Calculated properties

| Formula | Space group | Method | Remark | Magnetic moment [μB/atom] |
|---|---|---|---|---|
| Lu5Pb3 | P63/mcm | r²SCAN+rVV10 | - | 0.00 |
| ZnZrN2 | R-3m | r²SCAN+D4 | - | 0.00 |
| O6 Sr1 Ta2 | P3̄1m | r²SCAN+rVV10 | - | 0.00 |
| ordered Hg₀.₅Cd₀.₅Se | P3m1 | DFT (r2SCAN) | - | 0.00 |
| RbTaO3 | R3m | DFT (r2SCAN) | - | 0.00 |
| Rh3CuH2 | R-3m | DFT (r2SCAN) | the magnetic order is undecided | 0.00 |
| PbBi2S4 | R-3m | DFT (PBEsol) | - | 0.00 |
| matlockite-type BaHBr | - | r²SCAN+rVV10 | - | 0.00 |
| Ag₃BO₃-II | R3̄c | DFT (r2SCAN) | - | 0.00 |
| Ni3 O6 Te1 | R3 | DFT (r2SCAN) | the magnetic order is undecided | 0.00 |
| Cd1 Cu4 Nb1 | F4̄3m | DFT (r2SCAN) | - | 0.10 |
| Cs2WTe4 | P21/m | r²SCAN+rVV10 | - | 0.00 |
| C1 Cr3 N4 Ti2 | R3̄m | DFT (r2SCAN) | the magnetic order is undecided | 0.00 |
| LiAl(CN2)2 | C2/m | r²SCAN+rVV10 | - | 0.00 |
| Ba1 Bi1 Cs1 | P4/nmm | r²SCAN+rVV10 | - | 0.00 |
| Lu1 Na3 O5 Ti1 | P1 | hybrid DFT (HSE06) | - | 0.00 |
| Hf1 P2 S7 | C2 | r²SCAN+rVV10 | - | 0.00 |
| H6 Lu1 Sr1 Tc1 | P3m1 | DFT (r2SCAN) | - | 0.00 |
| Cl1 H1 Sr1 | P4/nmm | r²SCAN+rVV10 | - | 0.00 |
| C2 Lu1 Rh1 | Amm2 | r²SCAN+rVV10 | - | 0.00 |
| Pb2 S6 Ta3 | R3m | vdW-DF-cx | - | 0.00 |
| Si3 Te1 Zr2 | Cmcm | r²SCAN+rVV10 | - | 0.00 |
| Cd2 Pd2 Sr1 | P4/nmm | DFT (r2SCAN) | - | 0.00 |
| Al16 Li6 Pt7 | Fm3̄m | DFT (r2SCAN) | - | 0.00 |